Calculated properties

Within HSE06, YMgAlSiO$_6$ (space group Ibca) is found to have a calculated band gap of 6.34 eV.
Within r2SCAN+rVV10, Li$_3$TlF$_6$ (space group P2$_1$/c) is found to have a mean electron mass of 0.92 m_e.
Within r2SCAN, AuScO$_2$ (space group R$\bar{3}$m) is found to have a bulk modulus of 150 GPa.
Within r2SCAN, Nb6Si2O11 (space group P-3m1) is found to have a net moment of 0.00 μB/atom.